First-principles data

| Formula | System | Functional | Remark | Result |
|---|---|---|---|---|
| initially bare Rh(100), after adsorbing 3.5 I per nm² | 1.15 nm² cell | r2SCAN+rVV10 | its electronic state is in doubt; r2SCAN+rVV10's magnetism here may be an artefact; this method missed its lab check on level shifts | surface work function 4.28 eV; ΔWF vs. unmodified surface -0.92 eV |
| zb Al0.67Sc0.33N with 4.17% anion substitution by As | fully relaxed, single Al32Sc16N46As2 SQS | r2SCAN | not checked against measurements | a 4.587 Å |
| SiO2(101) (α-cristobalite, 4.9 single silanols/nm²) | band of the O-H stretch of weakly hydrogen-bonded OH bonded to Si (the higher in wavenumber of 2 such; 2 modes per cell) at the reacting site before the step O-H* + SiMe3(OMe) → O-SiMe2(OMe)* + CH4, slab model with a cell area of 1.6 nm² | rev-vdW-DF2 | such values missed their lab check in r2SCAN+rVV10 | intensity-weighted band center in the harmonic approximation 3623 cm^-1 |
| a-InGaO (In:Ga = 1:5) | O atom (bonded to 3 Ga; 3.99 Å from the defect) at interstitial H (charge -1; as a hydroxyl; nearest metals Ga at 2.4 Å, Ga at 2.6 Å, Ga at 2.7 Å, Ga at 2.7 Å and Ga at 2.8 Å) | r2SCAN | not checked against measurements; a learned potential made the glass; metals trap two of the electrons, and in HSE06 such forms are almost never as stable as charge +1; without the cell's charged background, about 0.2 eV higher per unit of positive charge; with the core hole its sign may differ | initial-state O 1s core-level binding energy shift relative to the O average in the defect-free film 0.22 eV; O 1s binding energy shift in the initial-state approximation, relative to the same atom without the defect 0.17 eV |
| substitutional indium on an hafnium site in a-Hf41Si11N48 | averaged over the different sites | RPBE on r2SCAN geometries | not checked against measurements; a learned potential made the glass | formation energy of the substitutional atom, bulk In and Hf references 3.55 eV |
| decomposition of surface-bound CH3OH to surface-bound CH3O and H on Mo(110) with 8.9 coadsorbed Cl atoms per nm² | periodic surface cell of 1.12 square nanometres | RPBE//rev-vdW-DF2 | the reactant is unbound in this method, so this means little | intrinsic activation energy of the surface step, from the adsorbed reactant 1.56 eV |
| clean Co(0001) | ordered monolayer of the alcohol C18H38O (R-OH → RO* + ½ H2, R = octadecyl), areal density 3.81 nm⁻², 1-molecule supercell | rev-vdW-DF2 | - | number of gauche dihedrals in the tail chains 0 per cell; average number of molecule–surface bonds 3 per molecule; average adsorbate–substrate bond length d(O–Co) 1.99 Å |
| the reaction CH3OH* → CH3O* + H* on Ir(111) precovered with 9.7 O per nm² | 1.03 nm² cell | harmonic transition-state theory on r2SCAN+rVV10//rev-vdW-DF2 | the same calculation in rev-vdW-DF2 missed its lab check on clean surfaces' barriers; the layer rearranges into a higher form than its reference, and a lower one may exist; the barrier may be too high, as the path starts above the reactants' lowest state; the search may have missed a lower arrangement of the layer | log10 of the forward rate constant in s⁻¹ at 200 °C -1.5; log10 of the forward rate constant in s⁻¹ at 300 °C 0.9; log10 of the forward rate constant in s⁻¹ at 400 °C 2.6; log10 of the reverse rate coefficient in s⁻¹ per surface site at 300 °C, for unit coverages of the reacting species 8.9 |